Simulation summary

r2SCAN run on LaIn (P4/mmm) finished: imaginary part of the dielectric constant due to interband transitions at 3 eV = 9.1, imaginary part of the dielectric constant due to interband transitions at 5 eV = 7.3
r2SCAN+rVV10 run on BiSbTe (Pnma) finished: imaginary part of the dielectric constant due to interband transitions at 0.5 eV = 5.4, imaginary part of the dielectric constant due to interband transitions at 0.75 eV = 12, imaginary part of the dielectric constant due to interband transitions at 1 eV = 15, imaginary part of the dielectric constant due to interband transitions at 1.25 eV = 31, imaginary part of the dielectric constant due to interband transitions at 1.5 eV = 41, imaginary part of the dielectric constant due to interband transitions at 2 eV = 29
r2SCAN+rVV10 run on C18H17ClN2O2 (P-1) finished: dNN(C–H) = 1.08 angstrom, dNN(C–O) = 1.21 angstrom, dNN(C–N) = 1.29 angstrom, shortest C–C bond length = 1.34 angstrom, dNN(C–Cl) = 1.74 angstrom
HSE06 run on NbTcSe4 (Cm) finished: calculated band gap Eg = 0.0 eV
r2SCAN+U run on KMnF4 (P21/c) finished: ΔHf = -3.0 eV per atom
r2SCAN shifted to the HSE06 gap run on PaMo2O8 (Cm) finished: long-wavelength index of refraction = 2.14, ε∞ = 4.56, real refractive index (589 nm) = 2.40, Δn (long-wavelength limit) = 0.141, Δn(589 nm) = 0.397, energy at which direct absorption first reaches 1 per micrometre = 1.82 eV
r2SCAN run on CaSi2B2O8 (Pnma) finished: stiffness coefficient c44 = 65.6 GPa, stiffness coefficient c55 = 90.0 GPa, stiffness coefficient c66 = 61.5 GPa
r2SCAN+rVV10 run on K3Sc2TiTe6 (C2/m) finished: magnetization M = 0.0 μB per atom
r2SCAN run on YCu2GaAl (P4/nmm) finished: wavelength of the reflectance dip = 530 nm, reflectance at the dip = 40 %
r2SCAN+U run on MgZnFe4O8 (R3m) finished: bulk-to-shear modulus ratio = 2.33, longitudinal wave speed cL = 7.65 km s⁻¹, transverse speed of sound = 4.00 km s⁻¹, Debye-averaged speed of sound = 4.48 km s⁻¹, Debye temperature TD = 606 K, minimal lattice thermal conductivity (k_min) = 1.8 W/(m·K)
r2SCAN run on Sc5CSe4 (I4/mmm) finished: ε1 at 633 nm = 4.7, imaginary part of the dielectric constant at a wavelength of 633 nm = 4.7
r2SCAN run on Ag2MoI4O14 (C2/c) finished: calculated smallest direct gap = 2.23 eV, calculated electronic band gap Eg with SOC included = 2.07 eV